Computed values

Compound & Case & Functional & Remark & log10[uptake rate on Mo(110) / uptake rate on Si$_{3}$N$_{4}$] at 150 °C & log10[uptake rate on Mo(110) / uptake rate on Si$_{3}$N$_{4}$] at 250 °C & log10[uptake rate on Mo(110) / uptake rate on Si$_{3}$N$_{4}$] at 350 °C \\
\hline
bare Mo(110) versus amorphous Si$_{3}$N$_{4}$ with 4.3 NH$_{2}$ and 4.3 NH per nm² & initial uptake of dicarbonyl(methylcyclopentadienyl)(nitrosyl)molybdenum after the inhibitor bis(dimethylamino)dimethylsilane (100 Pa; a layer with a one-molecule gap in each cell wherever it stays), precursor at 10 Pa & transition-state theory on r²SCAN+rVV10 (no better than guessing on published processes) & this method missed its lab check on sticking probabilities; first steps on ideal surfaces, not a film's selectivity; one patch of a glass that a learned potential made; the slab has a lower form; this approach missed its lab check on selectivity; uptake on Mo(110) may be too high & 11.4 & 10.3 & 9.5 \\